Calculated properties

tetragonal CdGeAs2 (101) grown on tetragonal AgInSe2 (101), coincidence cell 2 | HSE06 (remark: this method missed its lab check) | valence-band offset (CdGeAs2 minus AgInSe2): 0.91 eV | conduction-band offset (CdGeAs2 minus AgInSe2): 0.48 eV
amorphous SiO2/largely crystalline HfO2 with a layer of Ge-Nb oxide containing 75% Ge and 25% Nb | r²SCAN (remark: a learned potential made the glass) | ΔVth: -0.084 V | increase in total thickness (Δd): 2.880 Å | energy per cation relative to the crystalline oxide: 0.267 eV